When a missing Nd atom (v_Nd) in Ba₂NdSbO₆ (R3̄) is calculated with r²SCAN with HSE06 band edges, the number of unpaired spins in the 0 charge state (4f electrons not counted) is 1 and the number of unpaired spins in the -1 charge state (4f electrons not counted) is 0.00.
When a Tb dopant on a Rb site (Tb_Rb) in RbTi₂Br₉ (P2/c) is calculated with r²SCAN+rVV10 with HSE06 band edges (remark: further charges may be stable), the number of unpaired spins in the 0 charge state (4f electrons not counted) is 2.
We ran r²SCAN with HSE06 band edges on a Pr dopant on a Na site (Pr_Na) in RbNa₂BO₃ (Pmmn) (remark: further charges may be stable) and found that its number of unpaired spins in the 0 charge state (4f electrons not counted) is 2.